Calculated properties

Crystal & Space group & Method & Result \\
\hline
Sn2GaLa6 & P-62m & r2SCAN & La 5d electron count per atom (filled states) 2.1; centroid of the occupied La 5d PDOS (EF = 0) -1.24 eV; La 4f electron count per atom (filled states) 0.1; centroid of the occupied La 4f PDOS (EF = 0) -0.89 eV; Ga 4s electron count per atom (filled states) 1.2; centroid of the occupied Ga 4s PDOS (EF = 0) -5.67 eV \\
Nb4C2SbS & P-6m2 & r2SCAN & Sb 5p electron count per atom (filled states) 3.4; centroid of the occupied Sb 5p PDOS (EF = 0) -3.90 eV; S 3p electron count per atom (filled states) 4.5; centroid of the occupied S 3p PDOS (EF = 0) -5.83 eV \\
Ti4Nb5In2 & C2/m & r2SCAN & Ti 3d electron count per atom (filled states) 2.8; centroid of the occupied Ti 3d PDOS (EF = 0) -1.24 eV; Nb 4d electron count per atom (filled states) 4.4; centroid of the occupied Nb 4d PDOS (EF = 0) -1.58 eV; In 5s electron count per atom (filled states) 1.1; centroid of the occupied In 5s PDOS (EF = 0) -6.22 eV \\
CoMo2VP4 & P-3m1 & r2SCAN & P 3p electron count per atom (filled states) 3.5; centroid of the occupied P 3p PDOS (EF = 0) -4.67 eV \\
InPd9Hf2 & P4/mmm & r2SCAN & Hf 5d electron count per atom (filled states) 2.7; centroid of the occupied Hf 5d PDOS (EF = 0) -3.19 eV; Pd 4d electron count per atom (filled states) 9.3; centroid of the occupied Pd 4d PDOS (EF = 0) -2.96 eV; In 5s electron count per atom (filled states) 1.2; centroid of the occupied In 5s PDOS (EF = 0) -5.61 eV \\
Cr6CaGe6 & Amm2 & r2SCAN & Cr 3d electron count per atom (filled states) 5.1; centroid of the occupied Cr 3d PDOS (EF = 0) -2.26 eV; Ge 4s electron count per atom (filled states) 1.5; centroid of the occupied Ge 4s PDOS (EF = 0) -8.87 eV; Ge 4p electron count per atom (filled states) 3.0; centroid of the occupied Ge 4p PDOS (EF = 0) -3.24 eV \\
Au4BaGe3 & P4/mmm & r2SCAN & Ge 4p electron count per atom (filled states) 3.1; centroid of the occupied Ge 4p PDOS (EF = 0) -3.41 eV \\
GaTiRh2 & Fm-3m & r2SCAN & Ga 4p electron count per atom (filled states) 2.4; centroid of the occupied Ga 4p PDOS (EF = 0) -4.30 eV \\
CuTi2Ge2 & C2/m & r2SCAN & Ge 4p electron count per atom (filled states) 3.2; centroid of the occupied Ge 4p PDOS (EF = 0) -3.71 eV \\
Ga2Ir2NiFeTi2 & P-4m2 & r2SCAN & Ir 5d electron count per atom (filled states) 8.0; centroid of the occupied Ir 5d PDOS (EF = 0) -3.56 eV; Ga 4s electron count per atom (filled states) 1.2; centroid of the occupied Ga 4s PDOS (EF = 0) -7.97 eV; Ga 4p electron count per atom (filled states) 2.6; centroid of the occupied Ga 4p PDOS (EF = 0) -4.13 eV \\
MgPdAuIn & F-43m & r2SCAN & In 5p electron count per atom (filled states) 2.7; centroid of the occupied In 5p PDOS (EF = 0) -3.52 eV \\
GdCuSn & P63mc & r2SCAN & Sn 5s electron count per atom (filled states) 1.4; centroid of the occupied Sn 5s PDOS (EF = 0) -7.85 eV; Sn 5p electron count per atom (filled states) 3.2; centroid of the occupied Sn 5p PDOS (EF = 0) -2.51 eV \\